DFT results

| compound | symmetry | theory | unscreened intraband plasma energy [eV] | lowest bare plasma energy over all polarisations [eV] | LSPR quality factor −ε′/ε″ (λ = 633 nm) | percentage of solar radiation absorbed by an opaque slab [%] | visible transmittance T_vis at a film thickness of 10 nm [%] | spectral width of the indefinite-permittivity range [eV] |
|---|---|---|---|---|---|---|---|---|
| RhPdCu | P4/nmm | r2SCAN meta-GGA | 5.25 | 4.55 | 0.79 | 25 | 18 | 0.00 |